unsupported 6-cation-layer (001) slab cleaved from ferroelectric o-ZrO2 (Pca21), c-axis polarization, 1×2 cell (53 Å²) containing 1 O vacancy and 2 Dy in place of Zr, the dopants in the outermost cation plane on the P+ side, with 2 OH⁻ adsorbed on P+ and 2 H⁺ on P− by r2SCAN+rVV10 (remark: this method missed its lab check; includes a lasting rearrangement of the host; the doped film is only metastable with the dopants in the middle; includes a rearrangement of a face with the dopants in the middle) -> ΔE_seg(Dy) relative to the middle of the film, < 0 if favorable -0.137 eV per Dy